Computed values

With r2SCAN+rVV10, we obtain for AlGeSb (P-3m1, trigonal) a shear elastic modulus of 33 GPa and a Young's modulus (Y) of 83 GPa.
Calculations on the (211) surface of La3PtI3 (I4132) with r2SCAN+rVV10 yield a surface energy γ of 0.57 J/m².
Calculations on LaRuSi3 (I4mm, tetragonal) with r2SCAN yield a shear elastic modulus of 66 GPa and a Young's modulus (Y) of 167 GPa.
With an optimally tuned hybrid with spin-orbit coupling, we obtain for CsNa2PS4 (I-42m, tetragonal) a computed band gap of 5.07 eV.
Calculations on TbAg8Al4 (I4/mmm, tetragonal) with r2SCAN yield a cell volume per atom of 17.6 Å^3/atom.
Calculations on La5RuPb2 (Pbam, orthorhombic) with r2SCAN+rVV10 yield a formation energy from the elements of -0.65 eV atom⁻¹.
With r2SCAN, we obtain for LiBa2ReN4 (P2_1/m, monoclinic) a cell volume per atom of 17.3 Å^3/atom.
Calculations on Rb2SiTe5 (I4/mcm) with HSE06 yield a computed band gap of 1.20 eV.
Calculations on NdPdAs (P6_3/mmc, hexagonal) with r2SCAN (remark: 4f levels left out) yield a computed band gap of 0.00 eV.
Calculations on Ca2MnIr3 (R-3m, rhombohedral) with r2SCAN yield a cell volume per atom of 17.8 Å^3/atom.
Calculations on HfZr9In2 (P4/mmm, tetragonal) with r2SCAN+rVV10 yield a formation energy from the elements of -0.18 eV atom⁻¹.
Calculations on In3VO7 (P21/c) with r2SCAN+U yield a shear elastic modulus of 50 GPa and a Young's modulus (Y) of 131 GPa.
Calculations on Fe3GaSi2 (11-20) (P6/mmm, hexagonal) with r2SCAN yield a surface energy γ of 2.11 J/m².
Calculations on MgBeSe2 (210) (Pna2_1, orthorhombic) with r2SCAN yield a surface energy γ of 0.45 J/m².
With r2SCAN, we obtain for Ti6ON (11-22) (P-31c, trigonal) a surface energy γ of 2.01 J/m².
Calculations on a neutral missing sulfur atom (v(S)) in MgZn4S5 (Cmc2_1, orthorhombic) with r2SCAN yield a vacancy-induced change in total magnetic moment of 0.00 Bohr magnetons.
With HSE06, we obtain for GaAl7O12 (R-3, rhombohedral) a computed fundamental gap including spin–orbit effects of 7.41 eV.
With r2SCAN, we obtain for NbMoBe4 (P-3m1, trigonal) a magnetization M of 0.00 μ_B/atom.
Calculations on In4S5 (C2/m, monoclinic) with DD-RSH-CAM with spin-orbit coupling yield a computed DD-RSH-CAM minimum direct gap minus fundamental gap of 0.05 eV.
With the study of adsorption in HSE06+D4 (starting from r2SCAN's structures), we obtain for Ag2InGaO4 (10-10) (P-3m1, trigonal) an E_ads of CO (HSE06+D4) of -0.41 eV.
With r2SCAN, we obtain for Ti3Cr2Ge3 (P63/mcm) a cell volume per atom of 15.1 Å^3/atom.
With the study of a defect (r2SCAN, against HSE06's band edges), we obtain for a carbon substitutional on phosphorus (C(P)) in CdZnGe2P4 (I-4, tetragonal) a defect formation energy at mid-gap under the most favorable growth conditions of 2.11 eV and a defect formation energy at mid-gap on the lowest-energy site under the most favorable growth conditions of 2.11 eV.
With r2SCAN, we obtain for PrIr2Zn4 (110) (P4_2/mnm, tetragonal) a surface energy γ of 1.22 J/m².
With r2SCAN, we obtain for Y2Be2GeO7 (201) (P-42_1m, tetragonal) a surface energy γ of 1.33 J/m².